Calculated properties

## LaYMo2Si2C (Cm, no. 8)
r2SCAN results
Si 3p orbital occupancy per atom: 2.9
centre of gravity of the occupied Si 3p states with respect to the Fermi energy: -2.90 eV
C 2p orbital occupancy per atom: 3.2
centre of gravity of the occupied C 2p states with respect to the Fermi energy: -3.22 eV

## NaBa4B10O18ClF2 (P21/c, no. 14)
r2SCAN results
energy separation ΔE to the next valence band: 0.00 eV

## Pd6GeSb2 (P-62m, no. 189)
r2SCAN results
reflectivity (450 nm): 51 %
reflectivity (550 nm): 60 %
reflectivity (633 nm): 62 %
reflectivity (650 nm): 61 %

## Y4O4S3 (Amm2, no. 38)
r2SCAN results
effective mass of holes in the b direction: 0.45 m_0
m_h* (∥ a): 1.6 m_0
hole mass parallel to the c-axis: 3.4 m_0